r2SCAN+rVV10 predicts that the removal of one surface atom as Ni(g) on initially clean Ni(111) after adsorption of 28.9 H atoms per nm² (lateral cell area of 0.62 nm²) (remark: not checked against measurements; an upper bound) has an energy of removal at the most favourable site found, using surface ligands where any are needed of 5.63 eV.